Simulation summary

| compound | space group | experimental value | functional | remark | result |
|---|---|---|---|---|---|
| orthorhombic HfTiO₄ (hafnium titanate) | Cmmm | HfTiO4 (orthorhombic, Pbcn): refractive index = 2.08 (film, at 550 nm, as deposited, XPS Hf:Ti 0.48:0.52) | r²SCAN shifted to the HSE06 gap | - | static refractive index n(0) 2.23; electronic dielectric constant 4.95; refractive index at 589 nm 2.30; birefringence in the long-wavelength limit 0.170; Δn at 589 nm 0.185; Abbe value 23 |
| triclinic C₁₀H₉BrCuNS | P-1 | - | r²SCAN+rVV10 shifted to the HSE06 gap | - | static refractive index n(0) 1.89; electronic dielectric constant 3.57; refractive index at 589 nm 1.96; birefringence in the long-wavelength limit 0.420; Δn at 589 nm 0.495; Abbe value 16 |
| tetragonal EuK₂O₁₂P₄ | I-4 | - | r²SCAN shifted to the HSE06 gap | - | static refractive index n(0) 1.55; electronic dielectric constant 2.41; refractive index at 589 nm 1.56; birefringence in the long-wavelength limit 0.010; Δn at 589 nm 0.010; Abbe value 56 |
| cubic F₆Fr₂LuRb | Fm-3m | - | r²SCAN shifted to the HSE06 gap | - | static refractive index n(0) 1.49; electronic dielectric constant 2.23; refractive index at 589 nm 1.50; Abbe value 99; direct absorption edge (α = 1 μm⁻¹) 8.20 eV; computed absorption onset energy minus bandgap 0.43 eV |
| PbMgS2 | R-3m | - | r²SCAN shifted to the HSE06 gap | - | static refractive index n(0) 2.86; electronic dielectric constant 8.20; refractive index at 589 nm 3.18; birefringence in the long-wavelength limit 0.226; Δn at 589 nm 0.377; direct absorption edge (α = 1 μm⁻¹) 2.70 eV |
| cubic Br₆Fr₂NaTb | Fm-3m | - | r²SCAN+rVV10 shifted to the HSE06 gap | 4f levels left out | static refractive index n(0) 1.78; electronic dielectric constant 3.17; refractive index at 589 nm 1.81; Abbe value 33; direct absorption edge (α = 1 μm⁻¹) 5.67 eV; computed absorption onset energy minus bandgap 0.16 eV |
| rhombohedral La₃S₆Sc | R-3 | - | r²SCAN+rVV10 shifted to the HSE06 gap | - | static refractive index n(0) 2.36; electronic dielectric constant 5.58; refractive index at 589 nm 2.50; birefringence in the long-wavelength limit 0.047; Δn at 589 nm 0.054; Abbe value 13 |
| CoSF | P2/m | - | r²SCAN shifted to the HSE06 gap | - | static refractive index n(0) 2.54; electronic dielectric constant 6.46; refractive index at 589 nm 2.83; birefringence in the long-wavelength limit 0.561; Δn at 589 nm 0.822; direct absorption edge (α = 1 μm⁻¹) 2.42 eV |
| AgTcF5 | C2/c | - | r²SCAN shifted to the HSE06 gap | - | static refractive index n(0) 1.69; electronic dielectric constant 2.86; refractive index at 589 nm 1.74; birefringence in the long-wavelength limit 0.115; Δn at 589 nm 0.129; Abbe value 18 |
| trigonal Cs₂Gd₂S₃Te | P3m1 | - | r²SCAN+rVV10 shifted to the HSE06 gap | - | static refractive index n(0) 2.34; electronic dielectric constant 5.46; refractive index at 589 nm 2.57; birefringence in the long-wavelength limit 0.094; Δn at 589 nm 0.229; direct absorption edge (α = 1 μm⁻¹) 2.41 eV |
| monoclinic F₄O₂Zn₂ | C2/m | - | r²SCAN+rVV10 shifted to the HSE06 gap | - | static refractive index n(0) 1.48; electronic dielectric constant 2.18; refractive index at 589 nm 1.49; birefringence in the long-wavelength limit 0.070; Δn at 589 nm 0.072; Abbe value 66 |
| orthorhombic MgCl₂·4H₂O | Pbcn | - | r²SCAN+rVV10 shifted to the HSE06 gap | - | static refractive index n(0) 1.55; electronic dielectric constant 2.39; refractive index at 589 nm 1.56; birefringence in the long-wavelength limit 0.054; Δn at 589 nm 0.056; Abbe value 61 |
| Rb3GaF6 | P-1 | - | r²SCAN shifted to the HSE06 gap | - | static refractive index n(0) 1.43; electronic dielectric constant 2.04; refractive index at 589 nm 1.44; birefringence in the long-wavelength limit 0.002; Δn at 589 nm 0.002; Abbe value 100 |
| monoclinic C₁₅H₁₁N₃O₃ | Cc | - | r²SCAN+rVV10 shifted to the HSE06 gap | - | static refractive index n(0) 1.91; electronic dielectric constant 3.64; refractive index at 589 nm 2.03; birefringence in the long-wavelength limit 0.572; Δn at 589 nm 0.776; direct absorption edge (α = 1 μm⁻¹) 2.72 eV |
| tetragonal Br₂Cl₄K₂W | I4/m | - | r²SCAN+U+rVV10 shifted to the HSE06 gap | - | static refractive index n(0) 1.94; electronic dielectric constant 3.78; refractive index at 589 nm 2.05; birefringence in the long-wavelength limit 0.026; Δn at 589 nm 0.083; direct absorption edge (α = 1 μm⁻¹) 2.58 eV |
| triclinic Ca₃Fe₄Mo₆O₂₄ | P-1 | - | r²SCAN+U shifted to the HSE06 gap | - | static refractive index n(0) 2.09; electronic dielectric constant 4.38; refractive index at 589 nm 2.20; birefringence in the long-wavelength limit 0.087; Δn at 589 nm 0.314; direct absorption edge (α = 1 μm⁻¹) 1.88 eV |